Within r²SCAN+rVV10, the reaction Si-O + HBr → Si-Br + H-O of one molecule with one Si-O bond in porous OSG (SiCOH) network of composition Si27C18O45H54 with three Si atoms for every two methyl groups (at one 1.63 Å bond picked for a low product, with the attacked Si bonded to 3 O and 1 C, and the leaving O to 2 Si at an angle of 151° to the bond, with the molecule beside it, before it reacts) (remark: the glass is a bond-switching model) is found to have a d(Si–O) between the attacked and leaving atoms of 1.65 Å, a Si–Br distance (attacked atom to the molecule's Br) of 4.21 Å, a Br(molecule)–H(transferred) distance of 1.45 Å and a d(O_leaving–H_transferred) of 1.88 Å.

Within r²SCAN+rVV10, the reaction Si-O + H2O → Si-OH + H-O of one molecule with one Si-O bond in amorphous-phase SiO2 (at one 1.65 Å bond picked for a low product, with the attacked Si bonded to 4 O, and the leaving O to 2 Si at an angle of 157° to the bond, in the product) (remark: a learned potential made the glass) is found to have a d(Si–O) between the attacked and leaving atoms of 2.98 Å, a Si–O distance (attacked atom to the molecule's O) of 1.64 Å, an O(molecule)–H(transferred) distance of 1.67 Å and a d(O_leaving–H_transferred) of 0.98 Å.